Calculations on ordered Hg0.5Zn0.5Se0.5Te0.5 (R3m) (biaxially strained by -2% in the (10-10) plane) with Stillinger-Weber (force field) yield an E(ε) − E(0) of 6.143 meV per atom and a mean in-plane stress (negative in compression) of -1.775 GPa.
Calculations on HfZr3O8 (Pmm2) (-1.2% uniaxial strain along [001]) with PET-OMAD-S+D3(BJ) (machine-learned potential) yield an E(ε) − E(0) of 1.411 meV per atom and a uniaxial stress σ (positive in tension) of -3.704 GPa.
With DFT-PBE, we obtain for a freestanding sheet of SnS2 (uniaxial Δa/a_0 = +4% at fixed transverse dimensions, with a the shortest lattice vector) an E(ε) − E(0) of 12.29 meV per atom and a 2D uniaxial stress σ (positive in tension) of 2.346 N/m.
With CHGNet 0.3.0 (machine-learned potential), we obtain for ordered Hf0.25Zr0.25Ti0.5GeSi (C222) (under uniaxial strain of -1.5% in the [010] direction) an E(ε) − E(0) of 1.820 meV per atom and a uniaxial stress σ (positive in tension) of -2.282 GPa.
With PET-MAD-S 1.6 (machine-learned potential), we obtain for Pb2O3 (Cmcm) (under uniaxial strain of +1% in the [100] direction) an E(ε) − E(0) of 0.889 meV per atom and a uniaxial stress σ (positive in tension) of 1.857 GPa.
Calculations on high quartz (SiO2) ((10-10) biaxial strain, ε_∥ = +2%, ε_⊥ = 0) with DFT-PBEsol yield an E(ε) − E(0) of 9.945 meV per atom and a mean in-plane stress (negative in compression) of 5.939 GPa.
With SevenNet-l3i5+D3(BJ) (machine-learned potential), we obtain for BaAgAs (P63/mmc) (+1.5% uniaxial strain along [0001], other dimensions held) an E(ε) − E(0) of 1.129 meV per atom and a uniaxial stress σ (positive in tension) of 0.877 GPa.
Calculations on half-Heusler YPtSb (biaxially strained by -1% in the (001) plane) with PET-OMat-S (machine-learned potential) yield an E(ε) − E(0) of 2.607 meV per atom and a mean in-plane stress (negative in compression) of -1.761 GPa.
With SevenNet-l3i5 (machine-learned potential), we obtain for SnGeSiN4 (Pm) ((100) biaxial strain, ε_∥ = -1.5%, ε_⊥ = 0) an E(ε) − E(0) of 5.575 meV per atom and a mean in-plane stress (negative in compression) of -4.558 GPa.
Calculations on MgZn2S2Se (P3m1) (biaxially strained by +1.5% in the (0001) plane) with DFT-PBE yield an E(ε) − E(0) of 3.543 meV per atom and a mean in-plane stress (negative in compression) of 1.742 GPa.
With DFT-PBEsol, we obtain for ordered Si0.375Ge0.625 (Pm) (biaxially strained by +2% in the (010) plane) (remark: doubtful) an E(ε) − E(0) of 9.256 meV per atom.
With EAM (force field), we obtain for C14 Laves phase TiFe2 (under uniaxial strain of +2.4% in the [0001] direction) an E(ε) − E(0) of 5.311 meV per atom and a uniaxial stress σ (positive in tension) of 5.332 GPa.